r²SCAN+D3(BJ) run on Au₂Ag in P6₃/mmc, #194 finished: DOS within ~0.2 eV of EF = 0.236 states/eV per atom
rVV10 run on ordered W₀.₅Mo₀.₅S₁.₂₅Se₀.₇₅ in P3m1, #156, (0001) in-plane biaxial strain of +3.6% (remark: without LO-TO splitting) finished: highest phonon wavenumber at q = 0 (without LO–TO splitting) = 401 cm-1
PBE+D3(BJ) run on NaSbTe₂ in R-3m, #166, +3.6% uniaxial deformation along [0001], cell otherwise fixed (remark: doubtful; without LO-TO splitting) finished: highest phonon wavenumber at q = 0 (without LO–TO splitting) = 247 cm-1
DFT (PBEsol) run on ordered Mg₀.₅Zn₀.₅SnO₃ in Pm, #6, +0.5% uniaxial deformation along [010] finished: lattice parameter a = 7.032 Å, b = 3.434 Å, unit cell dimension c = 9.796 Å, ρ = 5.947 g/cm3, mean nearest-neighbor separation = 2.035 Å, distance from oxygen to the closest atom in its first coordination shell = 2.007 Å
MACE-MPA-0 (machine-learned potential) run on Ba₃HfTi₂O₉ in Pmm2, #25, (001) in-plane biaxial strain of +0.8% finished: atomic volume = 14 Å³/atom
DFT (PBEsol) run on SnSi₅Ge₆ in C2, #5, +1% uniaxial deformation along [010] finished: atomic volume = 23 Å³/atom
MACE-MPA-0 (machine-learned potential) run on LiTaTeO₆ in Imma, #74 finished: lowest zone-centre optic mode frequency (negative when imaginary) = -268.4 cm-1
r²SCAN+D3(BJ) run on ZnSc₂O₄ in Fd-3m, #227, (001) in-plane biaxial strain of -2% finished: computed smallest direct gap = 3.696 eV
DFT (PBE) run on cubic monostrontium ruthenate finished: DOS within ~0.2 eV of EF = 0.446 states/eV per atom, electron spin polarization in an energy window around EF = -4.41 %, maximum local spin moment = 1.005 μ_B; vs experiment: SrRuO3 (perovskite, Pnma): ordered moment = 1.4 μB (for Ru, neutron diffraction)
MS2 run on Pb₂TiSnO₆ in Amm2, #38, under +6.75% shear between [001] and [010] (remark: doubtful) finished: harmonic average of the effective mass of holes over crystal directions = 0.731 mₑ
DFT (PBEsol) run on ordered W₀.₇₅Mo₀.₂₅O₃ in Pmm2, #25, +1.5% uniaxial deformation along [001] (remark: doubtful) finished: harmonic average of the effective mass of holes over crystal directions = 1.630 mₑ
r²SCAN+D3(BJ) run on SrSbSe₂F in P4/nmm, #129 finished: atomic volume = 24 Å³/atom
PBE+D3(BJ) run on MoReS3Te in P3m1 finished: DOS within ~0.2 eV of EF = 0.352 states/eV per atom
SevenNet-0 (machine-learned potential) run on CoCuGe₂ in Pmn2₁, #31, (100) in-plane biaxial strain of +0.5% finished: atomic volume = 14 Å³/atom
MACE-MPA-0 (machine-learned potential) run on BaCa₂Ti₃O₉ in Cmmm, #65, at p = 4.5 GPa finished: atomic volume = 12 Å³/atom
MACE-MPA-0 (machine-learned potential) run on InAlC in F-43m (remark: without LO-TO splitting) finished: highest phonon wavenumber at q = 0 (without LO–TO splitting) = 210 cm-1